DFT results

* lateral Pd diffusion within the coincidence-lattice interface of Cu(111) on Ti-terminated TiN(111), commensurate 4:3 interface supercell, rotated 30°, TiN strained -2.4%/-2.4%: PBEsol (remark: the same calculation in r2SCAN missed its lab check; an idealized interface) E_m of the substitutional Pd–Cu vacancy pair along [-101] 0.73 eV, E_m of the substitutional Pd–Cu vacancy pair along [1-21] 0.73 eV